formula	system	functional	remark	200 °C forward rate constant, log10(k/s⁻¹)	300 °C forward rate constant, log10(k/s⁻¹)	400 °C forward rate constant, log10(k/s⁻¹)
Ru(CO)5(a) → Ru(CO)4(a) + CO(a) on oxygen-precovered ruthenium (0001) at 5.0 O nm⁻²	1.59 nm² cell	harmonic transition-state theory on r²SCAN+rVV10//rev-vdW-DF2	the same calculation in rev-vdW-DF2 missed its lab check on clean surfaces' barriers; a ligand is bound by another atom than usual; an adsorbed state may be short-lived; may be too fast, as any rise to the separated fragments isn't counted	12.3	12.4	12.4
the reaction Ir(cod)(Cp)* → Ir(cyclo[CCHCHCHCH])(cod)* + H* on Ir(111) precovered with 5.6 CO per nm²	1.61 nm² cell, cod: 1,5-cyclooctadiene	harmonic transition-state theory on r²SCAN+rVV10//rev-vdW-DF2	the same calculation in rev-vdW-DF2 missed its lab check on clean surfaces' barriers; the barrier may be too low, as DFT didn't follow the whole path; may be too fast, as any rise to the separated fragments isn't counted	13.0	13.1	13.1